compound; symmetry; system; theory; remark; result
trigonal Pd2Si (dipalladium silicide); P31m; neutral missing silicon atom (site 2 of 2), cell size N_atoms = 27; DFT-LDA; -; density of states within about 0.4 eV of the Fermi level 0.350 states/eV per atom
CrCoS2Br2; -; nanosheet; DFT (PBE); -; "density of states within about 0.4 eV of the Fermi level 0.347 states/eV per atom; spin polarisation near the Fermi level 9.47 %; largest spin moment on one atom 2.977 μB"
IrRh2Sn; I4/mmm; Ru substituting for Ir, 1 in 8; rSCAN; doubtful; density of states within about 0.4 eV of the Fermi level 0.907 states/eV per atom
orthorhombic WHf3Si8; Amm2; tantalum incorporated on the hafnium sublattice (site 2 of 2), 1/12 substitution; PW91; doubtful: the cells may differ in a second way, such as a distortion that only some of them made, so their differences needn't come from the stated change; density of states within about 0.4 eV of the Fermi level 0.376 states/eV per atom
cubic AlLa3; Pm-3m; lutetium incorporated on the lanthanum sublattice, 1/24 substitution; DFT (PBEsol); -; density of states within about 0.4 eV of the Fermi level 1.131 states/eV per atom
trigonal MoTiS2Te2; P3m1; gallium incorporated on the titanium sublattice, 1/4 substitution; DFT-LDA; -; density of states within about 0.4 eV of the Fermi level 0.333 states/eV per atom
orthorhombic Mo3NbS8; Pmm2; neutral missing sulfur atom (site 3 of 4), cell size N_atoms = 24; PBE+D3(BJ); -; density of states within about 0.4 eV of the Fermi level 0.207 states/eV per atom
tetragonal Ta3Ti3C4N2; P4mm; -; DFT (PBE); -; density of states within about 0.4 eV of the Fermi level 0.360 states/eV per atom
Ga4AsBi3; Amm2; -; PBE+D4; -; density of states within about 0.4 eV of the Fermi level 0.159 states/eV per atom
hexagonal Mo2WNbTe8; P-6m2; -; DFT-LDA; -; density of states within about 0.4 eV of the Fermi level 0.279 states/eV per atom
CaCu5-type Cu5La; -; -; WC; -; density of states within about 0.4 eV of the Fermi level 0.622 states/eV per atom
Si2GeSn; P3m1; Sb substituting for Sn (site 2 of 2), 1 in 8; optB88-vdW; -; density of states within about 0.4 eV of the Fermi level 0.127 states/eV per atom
hexagonal Mo3TaS8; P-6m2; -; DFT (PBE); -; density of states within about 0.4 eV of the Fermi level 0.172 states/eV per atom
tetragonal Hf2Ge; I4/mcm; neutral native germanium interstitial, cell size N_atoms = 24; revPBE; -; density of states within about 0.4 eV of the Fermi level 0.467 states/eV per atom
trigonal MoTaS3Se; P3m1; -; vdW-DF2; -; density of states within about 0.4 eV of the Fermi level 0.361 states/eV per atom
trigonal W3TaS4Se4; P3m1; neutral missing sulfur atom (site 3 of 4), cell size N_atoms = 36; PBE+D3(BJ); -; density of states within about 0.4 eV of the Fermi level 0.210 states/eV per atom
trigonal AlNbTi2C2; P3m1; neutral missing niobium atom (3-fold site), cell size N_atoms = 48; optB88-vdW; doubtful: the average over energy may be far from the value at the Fermi level itself, and can even change the other way; density of states within about 0.4 eV of the Fermi level 0.382 states/eV per atom
orthorhombic W2Mo2TaY; Imm2; -; DFT (PBE); -; "density of states within about 0.4 eV of the Fermi level 0.552 states/eV per atom; energy of mixing from YTaW4 and YTaMo4 in the F-43m structure 3.717 meV/atom"
trigonal TaSiC2; P3m1; neutral silicon on the tantalum site (site 1 of 3), cell size N_atoms = 36; DFT (PBEsol); -; density of states within about 0.4 eV of the Fermi level 0.336 states/eV per atom
hexagonal Ti2Zr3Si3; P6_3/mcm; -; DFT (PBE); -; density of states within about 0.4 eV of the Fermi level 0.604 states/eV per atom
RuO2; P42/mnm; Sb substituting for Ru, 1 in 8; DFT (PBEsol); -; density of states within about 0.4 eV of the Fermi level 0.606 states/eV per atom
monoclinic ordered Sn0.4Si0.6; C2/m; aluminum incorporated on the tin sublattice (next to 1 Si and 3 Sn), 1/12 substitution; DFT (PBEsol); -; density of states within about 0.4 eV of the Fermi level 0.127 states/eV per atom
Cu7AgCd4; Amm2; -; r2SCAN meta-GGA; -; density of states within about 0.4 eV of the Fermi level 0.338 states/eV per atom
orthorhombic WS3 (tungsten trisulphide); Imma; -; RPBE; -; density of states within about 0.4 eV of the Fermi level 0.522 states/eV per atom